| Crystal | Space group | Theory | Mean atomic volume [Å3/atom] |
|---|---|---|---|
| K2Cu2TiS4 | P4_2/mcm | r²SCAN+rVV10 | 21 |
| CaAl2Si2As2 | R-3m | DFT (r2SCAN) | 22 |
| NaBi4Mg2O4F9 | I4/mmm | hybrid DFT (HSE06) | 13 |
| Ag3Ge5As6 | I-43m | DFT (r2SCAN) | 22 |
| Na2Al4O7 | P-1 | DFT-PBEsol | 10 |
| Y4ScRu3 | P4/mmm | DFT (r2SCAN) | 22 |
| Ga4Ge3O12 | C2/m | DFT (r2SCAN) | 10 |
| ordered ZnSn0.5Si0.5P2 | I-4 | HSE06+D3 | 20 |